3C-silicon carbide, boron–vacancy complex (B_Si–V_Si)
functional: HSE06
remark: B_Si–v_Si can rearrange into a lower defect; another spin is within 0.1 eV
net spin magnetic moment ms at defect charge -1: 2 Bohr magnetons
net spin magnetic moment ms at defect charge -2: 3 Bohr magnetons

Bi2Sr2O7 (Imma), antisite bismuth on the strontium sublattice, 4a position with (x, y, z) = (0, 0, 0)
functional: DD-RSH-CAM
remark: further charges may be stable
double donor level (+2/+1) above Ev: 1.41 eV
double donor level (+2/+1) below Ec: 1.24 eV
donor level (+1/0) above Ev: 2.64 eV
donor level (+1/0) below Ec: 0.01 eV

WMo5Al2 (P-4m2), (001) surface, ending in Mo over Mo2Al
functional: r2SCAN
work function: 4.1 eV

pre-perovskite PbTiO3 (I4/m), (110) surface, ending in Pb over O
functional: r2SCAN
vertical relaxation of surface lead (negative towards the centre of the slab): -0.22 Å

BiTb2O2(101) slab (I4/mmm), a half layer of Bi termination above O
functional: r2SCAN
vertical relaxation of surface bismuth (negative towards the centre of the slab): -0.59 Å

GeSi2O6 (C2/c), oxygen self-interstitial
functional: r2SCAN with HSE06 band edges
no. of unpaired electrons for defect charge +1: 1
no. of unpaired electrons for defect charge 0: 0.00
no. of unpaired electrons for defect charge -1: 1
no. of unpaired electrons for defect charge -2: 0.00

hexagonal-diamond germanium, copper interstitial, in the growth limit that most favours this defect
functional: r2SCAN with HSE06 band edges
defect formation energy E^f for a mid-gap Fermi level: 1.90 eV

Mg4Se3S(100) slab (Pmn21), Mg2SeS termination above Mg2Se2, from the bulk band edges
functional: HSE06
VBM depth below vacuum: 6.8 eV